Simulation summary

Compound, Symmetry, Theory, Remark, Result
Mg₃Cd₄S₅Se₂, "R3m, no. 160", PBEsol, without LO-TO splitting, highest optical phonon frequency at Γ 375 cm-1
CsLiPdF6, P312, PET-OMAD-S (machine-learned potential), -, volume per atom 17.4 Å³ per atom